First-principles data

When NaLi₂VO₄ (No. 31) is calculated with DFT (r2SCAN), the calculated density is 2.73 g/cm^3, the E_hull (compound itself excluded from the hull) is -3 meV atom⁻¹ and the energy of cohesion is 5.02 eV per atom.
We ran DFT (r2SCAN) on RaThBr₆ (No. 148) and found that its calculated density is 5.48 g/cm^3, its E_hull (compound itself excluded from the hull) is 53 meV atom⁻¹ and its energy of cohesion is 4.06 eV per atom.
When CuCoSe₂Br₄ (No. 9) is calculated with r2SCAN+rVV10, the calculated density is 5.03 g/cm^3, the E_hull (compound itself excluded from the hull) is 63 meV atom⁻¹ and the energy of cohesion is 2.89 eV per atom.
When VCl₃ (No. 148) is calculated with r2SCAN+rVV10, the calculated density is 2.84 g/cm^3, the E_hull (compound itself excluded from the hull) is -56 meV atom⁻¹ and the energy of cohesion is 3.91 eV per atom. Measurements on it find a density of 2.82 g/cm³ (293 K, pyknometry) and a cohesive energy of 3.76 eV per atom (heats of formation).
We ran DFT (r2SCAN) on Ti₄MnGa₃ (No. 140) (no spin) and found that its calculated density is 6.28 g/cm^3, its energy of cohesion is 4.16 eV per atom and its N(EF) is 1.085 per eV per atom.
When beta-Ca is calculated with DFT (PBE), the calculated density is 1.58 g/cm^3, the energy of cohesion is 1.89 eV per atom and the N(EF) is 1.76 per eV per atom. Measurements on Ca (Im-3m) find a density of 1.52 g/cm³ (bcc, 753 K). Measurements on Ca (fcc, Fm-3m) find a cohesive energy of 1.84 eV per atom (0 K).
When Ba₃ThSe₇ (No. 44) is calculated with DFT (r2SCAN), the calculated density is 5.62 g/cm^3, the E_hull (compound itself excluded from the hull) is -13 meV atom⁻¹ and the energy of cohesion is 4.62 eV per atom.
When BaLu2F8 (C2/m) is calculated with DFT (r2SCAN), the calculated density is 7.15 g/cm^3, the E_hull (compound itself excluded from the hull) is -17 meV atom⁻¹ and the energy of cohesion is 5.99 eV per atom.